Calculated properties

ωB97M-V/SMD//B3LYP-D4 run on third transition state in the aqueous cleavage of the B-O bond of B(OH)2-OSi(OH)3 (a cluster model of borosilicate glass) by HF with H3O⁺, 3 further explicit waters, etchant at 1 mol/L, its parts already together, associative path; at this point: B-O breaks and 2 H transfers finished: B–O(leaving group) Wiberg bond index = 0.28, central B atomic charge (IAO) = 1.00 e, leaving-oxygen IAO charge = -0.84 e
ωB97M-V/SMD//B3LYP-D4 run on aqueous [BF2(OH)-OH]⁻, unreacted, with the bond to be attacked shown as a dash finished: B–O(leaving group) Wiberg bond index = 0.82, central B atomic charge (IAO) = 1.02 e, leaving-oxygen IAO charge = -0.84 e, ε_HOMO = -10.565 eV, lowest unoccupied molecular orbital (LUMO) energy (state may be diffuse) = 0.765 eV
ωB97M-V/SMD//B3LYP-D4 run on fourth transition state in the aqueous cleavage of the B-O bond of B(OH)F-OSi(OH)3 (a cluster model of borosilicate glass) by water, 3 further explicit waters, in pure water, associative path; at this point: B-O breaks finished: B–O(leaving group) Wiberg bond index = 0.32, central B atomic charge (IAO) = 0.99 e, leaving-oxygen IAO charge = -0.83 e
ωB97M-V/SMD//B3LYP-D4 run on the first transition state in the aqueous cleavage of the B-O bond of B(OH)2-OSi(OH)3 (a cluster model of borosilicate glass) by F⁻ with NH4⁺, 3 further explicit waters, etchant at 1 mol/L, its parts already together, associative path; at this point: B-F forms finished: B–O(leaving group) Wiberg bond index = 0.89, central B atomic charge (IAO) = 0.93 e, leaving-oxygen IAO charge = -0.88 e, Wiberg bond index of the forming B–F bond = 0.22
ωB97M-V/SMD//B3LYP-D4 run on the first intermediate in the aqueous cleavage of the B-O bond of B(OH)F-OSi(OH)3 (a cluster model of borosilicate glass) by HF, 3 further explicit waters, etchant at 1 mol/L, associative path; at this point: adduct finished: B–O(leaving group) Wiberg bond index = 0.80, central B atomic charge (IAO) = 1.01 e, leaving-oxygen IAO charge = -0.91 e
ωB97M-V/SMD//B3LYP-D4 run on reaction intermediate for B–O bond cleavage by OH⁻ in the B2O3 cluster model B(OH)2-OB(OH)2 in aqueous solution, 3 further explicit waters, etchant at 1 mol/L, associative path; at this point: adduct finished: B–O(leaving group) Wiberg bond index = 0.68, central B atomic charge (IAO) = 0.89 e, leaving-oxygen IAO charge = -0.77 e
ωB97M-V/SMD//B3LYP-D4 run on second intermediate in the aqueous cleavage of the B-O bond of BF2-OSi(OH)3 (a cluster model of borosilicate glass) by acid hydrolysis with H3O⁺, 3 further explicit waters, etchant at 1 mol/L, associative path; at this point: adduct finished: B–O(leaving group) Wiberg bond index = 0.62, central B atomic charge (IAO) = 1.07 e, leaving-oxygen IAO charge = -0.77 e
ωB97M-V/SMD//B3LYP-D4 run on second transition state in the aqueous cleavage of the B-O bond of B(OH)2-OPO(OH)2 (a cluster model of borophosphosilicate glass) by water (helped by H3PO4), 3 further explicit waters, etchant at 1 mol/L, associative path; at this point: H transfer finished: B–O(leaving group) Wiberg bond index = 0.71, central B atomic charge (IAO) = 0.91 e, leaving-oxygen IAO charge = -0.87 e
ωB97M-V/SMD//B3LYP-D4 run on the fourth transition state in the aqueous cleavage of the B-O bond of B(OH)2-OSi(OH)3 (a cluster model of borosilicate glass) by HF with acetic acid, 3 further explicit waters, etchant at 1 mol/L, its parts already together, associative path; at this point: B-O breaks finished: B–O(leaving group) Wiberg bond index = 0.28, central B atomic charge (IAO) = 1.00 e, leaving-oxygen IAO charge = -0.84 e
ωB97M-V/SMD//B3LYP-D4 run on TS2 for B–O bond cleavage in B(OH)2-OB(OH)2 (B2O3 cluster model) by aqueous HF2⁻, 3 further explicit waters, etchant at 1 mol/L, associative path; at this point: B-O breaks and H transfer finished: B–O(leaving group) Wiberg bond index = 0.27, central B atomic charge (IAO) = 1.00 e, leaving-oxygen IAO charge = -0.71 e
ωB97M-V/SMD//B3LYP-D4 run on second intermediate in the aqueous cleavage of the B-O bond of BF2-OSi(OH)3 (a cluster model of borosilicate glass) by H3PO4, 3 further explicit waters, etchant at 1 mol/L, associative path; at this point: adduct finished: B–O(leaving group) Wiberg bond index = 0.60, central B atomic charge (IAO) = 1.03 e, leaving-oxygen IAO charge = -0.76 e
ωB97M-V/SMD//B3LYP-D4 run on first intermediate in the aqueous cleavage of the B-O bond of B(OH)2-OSi(OH)3 (a cluster model of borosilicate glass) by HF with H3PO4, 3 further explicit waters, etchant at 1 mol/L, its parts already together, associative path; at this point: adduct finished: B–O(leaving group) Wiberg bond index = 0.77, central B atomic charge (IAO) = 0.94 e, leaving-oxygen IAO charge = -0.89 e, WBI of the newly formed B–F bond = 0.69
ωB97M-V/SMD//B3LYP-D4 run on second intermediate in the aqueous cleavage of the B-O bond of B(OH)2-OB(OH)2 (a cluster model of B2O3) by water, 3 further explicit waters, in pure water, associative path; at this point: adduct finished: B–O(leaving group) Wiberg bond index = 0.70, central B atomic charge (IAO) = 0.90 e, leaving-oxygen IAO charge = -0.75 e
ωB97M-V/SMD//B3LYP-D4 run on B(OH)2-OH in water, unreacted, with the bond to be attacked shown as a dash finished: B–O(leaving group) Wiberg bond index = 0.99, central B atomic charge (IAO) = 1.02 e, leaving-oxygen IAO charge = -0.76 e, ε_HOMO = -11.843 eV, lowest unoccupied molecular orbital (LUMO) energy (state may be diffuse) = 0.612 eV
ωB97M-V/SMD//B3LYP-D4 run on the second transition state in the aqueous cleavage of the B-O bond of B(OH)2-OSi(OH)3 (a cluster model of borosilicate glass) by HO2⁻ (keeping its O-O bond), 3 further explicit waters, etchant at 1 mol/L, associative path; at this point: B-O breaks finished: B–O(leaving group) Wiberg bond index = 0.24, central B atomic charge (IAO) = 0.90 e, leaving-oxygen IAO charge = -1.00 e
ωB97M-V/SMD//B3LYP-D4 run on second transition state in the aqueous cleavage of the B-O bond of B(OH)2-OSi(OH)3 (a cluster model of borosilicate glass) by HF with HCl, 3 further explicit waters, etchant at 1 mol/L, its parts already together, associative path; at this point: H transfer finished: B–O(leaving group) Wiberg bond index = 0.61, central B atomic charge (IAO) = 0.97 e, leaving-oxygen IAO charge = -0.81 e
ωB97M-V/SMD//B3LYP-D4 run on B2O3 model cluster B(OH)2-OB(OH)2 at the third transition state of its boron–oxygen bond cleavage by H3PO4 in aqueous medium, 3 further explicit waters, etchant at 1 mol/L, associative path; at this point: B-O breaks finished: B–O(leaving group) Wiberg bond index = 0.29, central B atomic charge (IAO) = 0.92 e, leaving-oxygen IAO charge = -0.67 e
ωB97M-V/SMD//B3LYP-D4 run on second transition state in the aqueous cleavage of the B-O bond of B(OH)2-OSi(OH)3 (a cluster model of borosilicate glass) by HF with H3O⁺, 3 further explicit waters, etchant at 1 mol/L, its parts already together, associative path; at this point: H transfer finished: B–O(leaving group) Wiberg bond index = 0.77, central B atomic charge (IAO) = 0.96 e, leaving-oxygen IAO charge = -0.90 e
ωB97M-V/SMD//B3LYP-D4 run on the first intermediate in the aqueous cleavage of the B-O bond of B(OH)F-OSi(OH)3 (a cluster model of borosilicate glass) by acid hydrolysis with H3O⁺, 3 further explicit waters, etchant at 1 mol/L, associative path; at this point: adduct finished: B–O(leaving group) Wiberg bond index = 0.84, central B atomic charge (IAO) = 0.99 e, leaving-oxygen IAO charge = -0.89 e
ωB97M-V/SMD//B3LYP-D4 run on the second intermediate in the aqueous cleavage of the B-O bond of B(OH)2-OB(OH)2 (a cluster model of B2O3) by HF, 3 further explicit waters, etchant at 1 mol/L, associative path; at this point: adduct finished: B–O(leaving group) Wiberg bond index = 0.48, central B atomic charge (IAO) = 0.99 e, leaving-oxygen IAO charge = -0.65 e, WBI of the newly formed B–F bond = 0.75
ωB97M-V/SMD//B3LYP-D4 run on second intermediate in the aqueous cleavage of the B-O bond of B(OH)2-OB(OH)2 (a cluster model of B2O3) by HF with H3O⁺, 3 further explicit waters, etchant at 1 mol/L, its parts already together, associative path; at this point: adduct finished: B–O(leaving group) Wiberg bond index = 0.57, central B atomic charge (IAO) = 0.97 e, leaving-oxygen IAO charge = -0.64 e, WBI of the newly formed B–F bond = 0.72
ωB97M-V/SMD//B3LYP-D4 run on the first transition state in the aqueous cleavage of the B-O bond of B(OH)2-OPO(OH)2 (a cluster model of borophosphosilicate glass) by HF2⁻, 3 further explicit waters, etchant at 1 mol/L, associative path; at this point: B-F forms and H transfer finished: B–O(leaving group) Wiberg bond index = 0.84, central B atomic charge (IAO) = 0.94 e, leaving-oxygen IAO charge = -0.85 e, Wiberg bond index of the forming B–F bond = 0.23
ωB97M-V/SMD//B3LYP-D4 run on first intermediate in the aqueous cleavage of the B-O bond of B(OH)2-OSi(OH)3 (a cluster model of borosilicate glass) by H3PO4, 2 further explicit waters, etchant at 1 mol/L, associative path; at this point: adduct finished: B–O(leaving group) Wiberg bond index = 0.78, central B atomic charge (IAO) = 0.89 e, leaving-oxygen IAO charge = -0.91 e